Relaxed structures from a DFT study of the aqueous cleavage of the Si-Br bond of SiH3-Br by HF; 3 further explicit waters

They can include metastable forms and fragments. Learned potentials proposed many of the starting structures.

An intermediate (1 Br, 1 F, 10 H, 3 O and 1 Si atoms, singlet), relaxed in B3LYP-D4 in a continuum of water:
16
pbc="F F F"
Si -0.589 0.745 2.299
Br 0.065 3.112 3.69
F -0.979 -0.7 1.445
O -1.495 -0.799 -2.74
O 0.105 -1.382 -0.837
O 2.158 0.128 -0.964
H 0.558 1.152 1.47
H -0.321 0.129 3.608
H -1.87 1.44 2.103
H 0.947 -0.787 -0.895
H -1.347 -1.353 -3.525
H -1.381 0.114 -3.052
H -0.348 -1.163 0.022
H -0.53 -1.136 -1.611
H 2.048 0.83 -0.3
H 2.978 -0.329 -0.713
